Calculated properties

platinum at the Σ9 (114)[11̄0] symmetric tilt grain boundary in bcc molybdenum, 1 solute atom per 0.84 nm²
functional: RPBE
remark: only its sign in r2SCAN was checked against measurements
Rice-Wang change in the work of separation per solute atom (negative if embrittling) (solute left where the cleavage finds it): -0.44 eV